Computed values

## C14 VBe2 (space group P63/mmc), (11-23) surface
r²SCAN results
specific surface energy: 3.02 J m⁻²

## ScNi2 (111) on a hexagonal MoS2 (0001) substrate
r²SCAN+rVV10 results
shortest interfacial contact distance: 2.17 Å
interface dipole (ID): -1.14 eV

## In4Co2Sc5 (space group #55)
r²SCAN results
bulk modulus B: 83 GPa

## TiAl(101) on CaF2(110) (fluorite structure)
r²SCAN+rVV10 with HSE06 band edges results
Schottky barrier to the conduction band: 2.76 eV

## HfS2/ZrSe2 van der Waals heterostructure
r²SCAN+rVV10 results
binding energy Eb: 13.7 meV/Å^2
interlayer distance: 3.36 Å
interfacial dipole shift: -0.00119 eV

## NaMgAs (001) deposited on LaOCl (001)
r²SCAN+rVV10 with HSE06 band edges results
valence band offset (film relative to the substrate): 4.41 eV
conduction band offset (film relative to the substrate): 0.563 eV

## 1T'-MoTe2 (001) on a Ti3AlN (100) substrate
r²SCAN+rVV10 results
interfacial work of separation: 1.14 J m⁻²
shortest interfacial contact distance: 2.70 Å
work function difference (film minus the substrate): 0.507 eV

## junction between InxGa1−xAs (x = 0.5625) and In0.125Ga0.875As0.25P0.75, coherently strained to (001)-oriented In0.125Al0.875As
HSE06 with spin–orbit coupling results
conduction band offset (second layer relative to the first layer): 0.621 eV
valence band offset (first layer relative to the second layer): 0.324 eV
calculated energy gap of the first layer: 0.660 eV
calculated energy gap of the second layer: 1.61 eV